Simulation summary

At the PBEsol level, Cl on Si's site in Ta2Si [I4/mcm] (remark: not checked against measurements) shows a defect formation energy relative to the lowest-energy Cl site at the Ta-rich limit where a native defect becomes spontaneous of 0.00 eV, a defect formation energy relative to the lowest-energy Cl site at the Si-rich limit where a native defect becomes spontaneous of 2.72 eV and a relative formation energy of Cl (most stable site = 0) at chemical potentials midway between the two limits of 0.00 eV.
At the PBEsol level, the band of the Ge-Si stretch of SiH2 bonded to C and Ge (one mode per cell) at the reacting site after the step SiH3CH3(g) → SiH2CH3* + H* (at neighbouring atoms of two dimers in one row (bare Ge and bare Ge)) on adsorbate-free Si(001)-(2x1) (2.4 nm² cell) (remark: not checked against measurements; the product may have lower forms; rough, from few k-points) shows an absolute IR intensity A per cell (E ∥ surface, both directions summed) of 1.7 km/mol.
At the PBE0-D3(BJ) level, the gas-phase reaction AlFI2 → AlFI + I (remark: not checked against measurements) shows an enthalpy change for the reaction at 298 K of 319.8 kJ mol⁻¹ and a reaction entropy at 298 K and 1 bar of 136 J/(mol K).
At the LAK on r²SCAN geometries level, an O atom (bonded to 2 Ga and 1 Zn at 1.85 to 2.01 Å) in amorphous multicomponent oxide with In, Ga and Zn cations in a mole ratio of 1:3:2 (defect-free, quenched sample 5) (remark: such values missed their lab check; a learned potential made the glass) shows a nuclear quadrupole coupling constant C_Q of ¹⁷O of 3.77 MHz.
According to scalar-relativistic r²SCAN, an isolated neutral Ne–I atom pair (lowest electronic state found, classical scattering by the repulsive part of the potential, by centre-of-mass energy) (remark: not checked against measurements) has a MTCS at 100 eV of 3.49 Å², a MTCS at 300 eV of 2.13 Å², a MTCS at 1000 eV of 1.05 Å² and a MTCS at 3000 eV of 0.489 Å².
At the RPBE//r²SCAN+rVV10 level, the removal of one surface atom as HfCl4(g) on initially clean amorphous HfO2 with 5.0 O atoms per nm² each replaced by 2 Cl (1.20 nm² cell) (remark: not checked against measurements; a rebuilt layer, which a real surface needn't reach; an upper bound; one patch of a glass that a learned potential made) shows a lowest removal energy found among the sites, with any ligands supplied by the surface of -0.13 eV.
At the r2SCAN level, a N atom occupying an O lattice site complexed with a La vacancy defect in rhombohedral LaAlO3 (charge +2, C1 symmetry, local vibrational mode: the 3rd highest of 3 found about its light atoms) (remark: its lab check passed, but had no case like this; the structure may be metastable in r2SCAN; further local modes may be missing) shows a harmonic frequency ω of 891 cm^-1 and a harmonic vibrational frequency with the defect's ¹⁴N replaced by ¹⁵N of 887 cm^-1.
According to transition-state theory on r²SCAN+rVV10, one triplet O2 molecule in Si42C10O64 model of amorphous silicon oxycarbide containing 9 at.% carbon and no hydrogen (remark: not checked against measurements; the glass is a bond-switching model; the search can miss sites where the gas takes an electron or reacts; uncertain by an order of magnitude or more; a real film may be far more permeable; in some cells the barrier is only a lower bound for its path) has a dilute-gas permeability at 25 °C (log10 of the value in mol/(m s Pa), median of 5 cells) of -21.1, a dilute-gas permeability at 200 °C (log10 of the value in mol/(m s Pa), median of 5 cells) of -18.9, a dilute-gas permeability at 400 °C (log10 of the value in mol/(m s Pa), median of 5 cells) of -17.7 and a dilute-gas permeability at 900 °C (log10 of the value in mol/(m s Pa), median of 5 cells) of -16.3.